Within PBEsol, a (0001)-oriented surface of Sr3RhN3 (P6_3/m) (7.9 Å thick film) is found to have a surface energy per unit area of 0.71 J m-2.
The (001) surface of NpAs (Fm-3m) (5.7 Å film) was studied in PBEsol, where its surface energy per unit area equals 1.00 J m-2.
Within r2SCAN+rVV10, Te substituting for I (site 2 of 3) in Zr2I5Cl (Amm2) (20% Te) (remark: doubtful) is found to have a total spin moment ms of the cell of 0.500 μ_B and a largest single-site spin moment (m_max) of 0.141 μ_B.
A (11-20)-oriented surface of TiCo2Al2 (R3m) (8.2 Å thick film) was studied in r²SCAN (remark: doubtful), where its electron work function equals 3.63 eV.
A (110)-oriented surface of L10 VPt (9.4 Å thick film) was studied in r2SCAN+SOC, where its electron work function equals 4.72 eV.
A sheet of AlBiSe (P2_1/m) (1L) was studied in r2SCAN+D3(BJ), where its calculated smallest direct gap equals 1.455 eV.
Within LDA, a (100)-oriented surface of CaCo2P2 (P4/nmm) (3.8 Å thick film) (remark: doubtful: it includes the strain energy of another functional's geometry) is found to have a surface energy per unit area of 1.63 J m-2.
LiGaSe2 (P-4m2) was studied in HSE06, where its calculated energy gap equals 2.31 eV. In the lab, LiGaSe2 (Pna21) shows a band gap of 3.34 eV (single crystal, 298 K).